F-terminated Si(100)-(2×1) (one F per dimer atom), etch step (*Ge)(*Si)(*SiF)SiF + F2(g) → (*Si)(*SiF)SiF2 + *GeF (F2 breaking the Si-Ge back bond; Ge in place of one of the site's Si neighbours), supercell cross-section 1.18 nm² by r2SCAN+rVV10 → change in zero-point energy from the separated reactants to the product 0.06 eV